Calculations on substitutional Ca on the Hf site adjacent to substitutional Sn on the Hf site in baddeleyite-type HfO₂ (charge -2, atom: Ca with 7 O at 2.21 to 2.43 Å, part of the defect) with r2SCAN ΔSCF (remark: such values missed their lab check, which had only other elements) yield a Ca 2p core-level binding energy shift relative to substitutional Ca on the Hf site in charge state -2 of 0.10 eV, an initial-state Ca 2p binding-energy shift with respect to the Ca_Hf defect with charge -2 of 0.10 eV and a final-state relaxation contribution to the Ca 2p BE shift (reference: Ca on the Hf sublattice at charge -2) of 0.00 eV.